Calculated properties

crystal & method & remark & Schottky barrier height for electrons [eV] & Schottky barrier height for holes [eV] \\
\hline
orthorhombic NiSi(011) contact on monoclinic Ba3P14(010) & r2SCAN+rVV10 with HSE06 band edges & this method failed a lab check: a barrier's change between two metals on one substrate & 0.510 & 1.92 \\
tetragonal Mo2N(001) contact on half-Heusler TmNiSb(100), coincidence cell 3 & r2SCAN+rVV10 with HSE06 band edges & this method failed a lab check: a barrier's change between two metals on one substrate; 4f levels left out & 0.155 & 0.228 \\
1L MoS2 supported on Ir(111) & r2SCAN+rVV10 with HSE06 band edges & this method failed a lab check: a barrier's change between two contacts, against spectra & 0.741 & 1.34 \\
Er3Si5 on AlSb(110) & r2SCAN with HSE06 band edges & this method failed a lab check: a barrier's change between two contacts on one III–V crystal; this method failed a lab check: a barrier's change between two nitrides or other such compounds on Si or Ge; 4f levels left out & 0.882 & 0.689 \\
RhGe on ZnS(110) & r2SCAN with HSE06 band edges & this method failed a lab check: a barrier's change between two contacts on one III–V crystal; this method failed a lab check: a barrier's change between two nitrides or other such compounds on Si or Ge & 1.57 & 1.79 \\
cubic PrH2(110) contact on monoclinic AlGa3N4(010) [wurtzite (11-20)] & r2SCAN+rVV10 with HSE06 band edges & this method failed a lab check: a barrier's change between two metals on one substrate; 4f levels left out & 1.00 & 2.73 \\
CoSi on GaAs(001) & r2SCAN with HSE06 band edges & this method failed a lab check: a barrier's change between two contacts on one III–V crystal; this method failed a lab check: a barrier's change between two nitrides or other such compounds on Si or Ge & 0.687 & 0.539 \\
cubic Ni3Ge(100) contact on layered perovskite Ca3Ti2O7(100) & r2SCAN+rVV10 with HSE06 band edges & this method failed a lab check: a barrier's change between two metals on one substrate & 0.835 & 3.20 \\
CsCl-type VTc(100) contact on monoclinic Ga2Se3(010) & r2SCAN+rVV10 with HSE06 band edges & this method failed a lab check: a barrier's change between two metals on one substrate & 0.709 & 1.35 \\